Simulation summary

AgAuCaSi2 (space group #22) was studied in DFT (r2SCAN), where its DOS within ~0.4 eV of E_F equals 0.269 states/eV per atom and its highest Gamma-point phonon wavenumber of the calculated cell equals 452.5 1/cm.
Ta4Ti2CN5 (space group #156) was studied in LAK, where its DOS within ~0.4 eV of E_F equals 0.290 states/eV per atom, its spin polarization near the Fermi level equals 8.27 % and its maximum site-projected spin moment equals 0.695 μ_B.
PtPdRu2O8 (space group #71) was studied in DFT (r2SCAN), where its DOS within ~0.4 eV of E_F equals 0.578 states/eV per atom and its highest Gamma-point phonon wavenumber of the calculated cell equals 729.0 1/cm.
Within DFT-PBEsol, Ca3FeNb2O9 (space group P-3m1) (remark: doubtful) is found to have a DOS within ~0.4 eV of E_F of 0.160 states/eV per atom, a spin polarization near the Fermi level of -86.22 % and a maximum site-projected spin moment of 3.567 μ_B.